formula & system & method & remark & thermochemical threshold energy at 0 K [eV] \\
\hline
the gas-phase dissociative electron attachment e⁻ + GeCl(OH)2 → Ge(OH)2 + Cl⁻ & - & ωB97M-V//ωB97X-D3(BJ) & not checked against measurements & -1.80 \\
gas-phase ion-pair formation e⁻ + AlCl2(NHtBu) → AlCl(NHtBu)⁺ (rearranged) + Cl⁻ + e⁻ & - & ωB97M-V//ωB97X-D3(BJ) & not checked against measurements & 8.00 \\
the gas-phase dissociative electron attachment e⁻ + RhOCl → RhO + Cl⁻ & - & r2SCAN-D4//ωB97X-D3(BJ) & not checked against measurements & -0.09 \\
gas-phase dissociative ionization e⁻ + CoCl2(py) → CoCl2⁺ + pyridine + 2 e⁻ & py: pyridine & PBE0-D3(BJ)//ωB97X-D3(BJ) & not checked against measurements & 11.73 \\
gas-phase ion-pair dissociation e⁻ + CFI → CF⁺ + I⁻ + e⁻ & - & ωB97M-V//ωB97X-D3(BJ) & not checked against measurements & 8.03 \\
gas-phase ion-pair formation e⁻ + Ga(MeCp)Me2 → Ga(MeCp)Me⁺ + CH3⁻ + e⁻ & - & B2GP-PLYP-D3(BJ)//ωB97X-D3(BJ) & not checked against measurements & 8.37 \\
gas-phase ion-pair formation e⁻ + CF3CF=CH2 → CF3CFCH⁺ (rearranged) + H⁻ + e⁻ & parent molecule: 2,3,3,3-tetrafluoropropene & r2SCAN-D4//ωB97X-D3(BJ) & not checked against measurements & 11.76 \\
the gas-phase ion-pair formation e⁻ + MoF5(OH) → MoF4(OH)⁺ + F⁻ + e⁻ & - & ωB97M-V//ωB97X-D3(BJ) & not checked against measurements; a structure keeps a stray imaginary mode & 9.66 \\
gas-phase dissociative electron attachment e⁻ + HfEt(NMe2) → Hf(NMe2) + C2H5⁻ & - & r2SCAN-D4//ωB97X-D3(BJ) & not checked against measurements; the spin-orbit correction may lower a closed shell slightly too much & 3.13 \\
the gas-phase dissociative ionization e⁻ + GeCl3(SMe) → GeCl2(SMe)⁺ + Cl + 2 e⁻ & - & PBE0-D3(BJ)//ωB97X-D3(BJ) & not checked against measurements & 11.38 \\
the gas-phase ion-pair formation e⁻ + Co(CO)(NO)(PH3) → Co(NO)(PH3)⁻ + CO⁺ + e⁻ & - & B2GP-PLYP-D3(BJ)//ωB97X-D3(BJ) & not checked against measurements; an electronic state is unsure & 15.45 \\
gas-phase negative ion formation via e⁻ + CHFBrI → CHBrI⁻ + F & - & ωB97M-V//ωB97X-D3(BJ) & not checked against measurements & 2.76 \\